Calculated properties

r2SCAN+rVV10 gives one N2 molecule in HfAl2O5 in the amorphous state (at one cell's lowest site, centred 0.73 Å from the nearest atom of the undisturbed glass, closest contact N to Hf 2.30 Å, at rest) (remark: a learned potential made the glass; bonds of the glass change; for the intact gas, which may also react with the glass; counted from a lower form of the glass) a sum of the net Bader charges of the molecule's atoms of -0.13 e, a length of the intramolecular bond (r_intra) of 1.111 Å, a maximum host-atom displacement of 1.94 Å and a strain energy of the glass network of 1.20 eV.